LaTaON2 in Fmmm, No. 69; r2SCAN; incompressibility K: 226 GPa
Ni2IrZn in Pmm2, No. 25; r2SCAN; incompressibility K: 229 GPa
ScTaS4 in C2/m; r2SCAN+rVV10; incompressibility K: 30.5 GPa
ZnTaO3F in P-1, No. 2; r2SCAN; incompressibility K: 43.0 GPa